DFT results

Q: What does DFT (LDA) give for a 3-monolayer MoS2 film with AbA–BcB–CaC stacking order (sites lettered from the bottom, anions in capitals, doped by two symmetric gates, carriers at 300 K, atoms held fixed) (remark: not checked against measurements; rough if the carriers fill a light pocket)?
A: The Fermi level (VBM set to zero) when doped with 3×10¹³ holes per square centimetre is -92 meV, the Fermi level (VBM set to zero) when doped with 1×10¹³ holes per square centimetre is -20 meV, the Fermi level (VBM set to zero) when doped with 0.3×10¹³ holes per square centimetre is 23 meV, the Fermi energy minus conduction-band-edge energy for a 2D electron concentration of 0.3×10¹³ cm⁻² is -71 meV, the Fermi energy minus conduction-band-edge energy for a 2D electron concentration of 1×10¹³ cm⁻² is -38 meV and the Fermi energy minus conduction-band-edge energy for a 2D electron concentration of 3×10¹³ cm⁻² is -4 meV.